First-principles data

Calculations on the Liᵢ⁰ defect in FrCu₃S₂ [P-3m1] (36-atom supercell, referenced to the pure elements) with PBEsol yield a formation enthalpy of 0.31 eV.

With r2SCAN, we obtain for the Bi_W defect in scheelite-type barium tungstate (substituted fraction x = 1/4) (remark: doubtful) a ΔE_sub of 9.49 eV.

With r2SCAN, we obtain for a neutral Cd vacancy in FrCdCl3 [Pm-3m] (40-atom cell, from the pure elements) a formation enthalpy of 5.57 eV.

Calculations on Na2CS3 [C2/c] with HISS yield a calculated largest eigenvalue gap in the neighborhood of the Fermi level of 2.675 eV and a calculated energy gap between occupied and unoccupied states of 2.675 eV.

With PBEsol, we obtain for Pb substituting for Ag in Mg3Ag2Ga9 [C2/m] (1 in 4) a density of electronic states g(E) within roughly 0.4 eV on either side of the Fermi level of 0.345 states/eV per atom.

Calculations on B2AsP [P-4m2] with r2SCAN yield a photon energy at which the absorption coefficient reaches 10 μm⁻¹ of 3.631 eV, a reflectance at 589 nm of 27.46 %, a n at 589 nm of 3.202, an absorption index k at 589 nm of 0.019, a n at 193 nm of 3.009 and an absorption index k at 193 nm of 3.933.

With r2SCAN+rVV10, we obtain for the Te_In defect in roquesite (copper indium sulfide) (substituted fraction x = 1/8) a calculated energy gap between occupied and unoccupied states of 0.000 eV.

Calculations on Sr2CaAu [Pnma] with HSE06 (remark: doubtful: it includes the strain energy of another functional's geometry) yield a formation energy per atom of -0.41 eV/atom.

With PET-MAD-S 1.6 (machine-learned potential), we obtain for MgCd₂Sc₆In₃ [C2/m] a V/N of 22.2 A^3/atom.

With r2SCAN, we obtain for skutterudite YRu₄P₁₂ a density of electronic states g(E) within roughly 0.4 eV on either side of the Fermi level of 0.176 states/eV per atom.

With r2SCAN, we obtain for Mo₂Mn₃Co [R-3m] a K0 of 302 GPa.

Calculations on the (110) surface of CdSnSb2 [I-42d] (18.4 Å film) with PET-MAD-S 1.6 (machine-learned potential) yield a surface formation energy of 0.48 J/m2.